Simulation summary

| compound | symmetry | method | result |
|---|---|---|---|
| orthorhombic YScPdPt | Amm2, No. 38 | DFT-r2SCAN | electrons per atom (filled shells, Y 4d) 2.1; band centre from the Fermi level (filled shells, Y 4d) -2.68 eV; electrons per atom (filled shells, Sc 3d) 1.6; band centre from the Fermi level (filled shells, Sc 3d) -2.15 eV; electrons per atom (filled shells, Pd 4d) 9.3; band centre from the Fermi level (filled shells, Pd 4d) -3.46 eV |
| tetragonal RhPt₂Zn₅ | I4/mmm, No. 139 | DFT-r2SCAN | electrons per atom (filled shells, Rh 4d) 8.9; band centre from the Fermi level (filled shells, Rh 4d) -2.31 eV; electrons per atom (filled shells, Pt 5d) 9.3; band centre from the Fermi level (filled shells, Pt 5d) -3.48 eV; electrons per atom (filled shells, Zn 3d) 10; band centre from the Fermi level (filled shells, Zn 3d) -7.52 eV |
| cubic TiTaMnCo | F4̄3m, No. 216 | DFT-r2SCAN | electrons per atom (filled shells, Co 3d) 7.8; band centre from the Fermi level (filled shells, Co 3d) -2.55 eV |
| tetragonal Mg₂NbRh₃ | P4/mmm, No. 123 | DFT-r2SCAN | electrons per atom (filled shells, Nb 4d) 4.0; band centre from the Fermi level (filled shells, Nb 4d) -3.73 eV; electrons per atom (filled shells, Rh 4d) 8.6; band centre from the Fermi level (filled shells, Rh 4d) -2.82 eV |
| orthorhombic PdAu₅Zn₂ | Pbam, No. 55 | DFT-r2SCAN | electrons per atom (filled shells, Pd 4d) 9.5; band centre from the Fermi level (filled shells, Pd 4d) -2.91 eV; electrons per atom (filled shells, Au 5d) 9.8; band centre from the Fermi level (filled shells, Au 5d) -4.88 eV; electrons per atom (filled shells, Zn 3d) 10; band centre from the Fermi level (filled shells, Zn 3d) -7.79 eV |
| monoclinic Ca₂ScHfSb₄ | P2/m, No. 10 | r2SCAN+rVV10 | electrons per atom (filled shells, Sc 3d) 1.8; band centre from the Fermi level (filled shells, Sc 3d) -1.55 eV; electrons per atom (filled shells, Hf 5d) 2.8; electrons per atom (filled shells, Sb 5s) 1.7; band centre from the Fermi level (filled shells, Sb 5s) -8.72 eV; electrons per atom (filled shells, Sb 5p) 4.2 |
| L21 Fe₂VGe | - | DFT-r2SCAN | electrons per atom (filled shells, Fe 3d) 7.0; band centre from the Fermi level (filled shells, Fe 3d) -2.42 eV; electrons per atom (filled shells, V 3d) 4.0; band centre from the Fermi level (filled shells, V 3d) -2.60 eV; electrons per atom (filled shells, Ge 4s) 1.4; band centre from the Fermi level (filled shells, Ge 4s) -10.56 eV |
| tetragonal La₂Zn₄In₃Ga | P4̄m2, No. 115 | DFT-r2SCAN | electrons per atom (filled shells, Ga 4p) 2.5; band centre from the Fermi level (filled shells, Ga 4p) -2.83 eV |